## monoclinic Pr2C24Br5 in C2/m
r2SCAN+rVV10 results
remark: 4f moments left out
net magnetic moment μ: 0.00 μB per atom

## MoS3 in Ama2
r2SCAN+rVV10 results
net magnetic moment μ: 0.00 μB per atom

## tetragonal boropollucite CsSi2BO6
r2SCAN results
theoretical E_gap: 6.05 eV

## rhombohedral Pt4P in R-3m
r2SCAN results
theoretical E_gap: 0.00 eV

## monoclinic Zr7Sc2N10 (151) surface in C2/m
r2SCAN results
E_vac − EF: 2.33 eV

## hexagonal Pd2SbTe2 in P63/mmc
r2SCAN+rVV10 results
E_exfol: 37.8 meV/Å²
non-dispersion part of the exfoliation energy: 16.7 meV/Å²

## PtIn in P63/mmc, (20-21) surface
r2SCAN results
surface energy per unit area: 1.15 J m-2

## tetragonal Mn4Li3O8 in P43212
r2SCAN+U results
elastic shear modulus: 63 GPa
elastic modulus (E): 159 GPa

## tetragonal Pt8Ni8B in I4/mmm
r2SCAN results
formation energy: -0.13 eV per atom

## rhombohedral Mo2Ti2In2N3 in R-3m
r2SCAN results
formation energy: -0.89 eV per atom

## triclinic Mo4Cu2O13 in P-1
r2SCAN results
B0: 34 GPa

## orthorhombic VInO3 in Pnma, element: O
r2SCAN+U results
surface oxygen vacancy formation energy: 3.13 eV

## rhombohedral Na2MoO4 (sodium molybdate) in R-3
r2SCAN results
formation energy: -2.19 eV per atom
observed: Na2MoO4 (II): formation enthalpy -368 kcal/mol

## monoclinic PdKSe in P21/c
r2SCAN results
B0: 26 GPa

## rhombohedral Ta4TiN3 in R-3m
r2SCAN results
formation energy: -1.18 eV per atom

## monoclinic Pd2NiTe2 in C2
r2SCAN results
formation energy: -0.30 eV per atom

## orthorhombic HfGdLa2O5N in Cmc21
HSE06 results
theoretical smallest valence-to-conduction band separation at the same k-point: 3.56 eV
theoretical E_gap with SO coupling: 3.56 eV

## MoFe4Sb4 in I4/m
r2SCAN results
mass density: 7.64 g/cm^3
energy above the lowest-energy combination of other phases: 92 meV per atom
energy of cohesion: 3.74 eV per atom
N(EF): 0.47 per eV per atom

## trigonal Pd10LaCa10F63 in P3
PBEsol results
atomic volume: 15.0 Å^3/atom

## hexagonal BeLiSb in P63mc, interstitial H atom
r2SCAN+rVV10 results
interstitial hydrogen binding energy: -1.18 eV
relaxation volume of one H interstitial: 11.0 Å3
net cell magnetic moment change ΔM for one added H atom: 0.00 μB

## IrSbS in Pmn21
QSGW with the vertex results
QP energy gap at the vertex-corrected QSGW level: 0.97 eV
minimum vertical gap Eg,dir at the vertex-corrected QSGW level: 1.59 eV

## tetragonal Pd5AcSi in P4/mmm
r2SCAN results
B0: 129 GPa

## cubic PbBaSe2 in Fd-3m
r2SCAN results
B0: 44 GPa

## monoclinic Nb5In4NiO20 in P2/c
HSE06 results
theoretical E_gap: 1.89 eV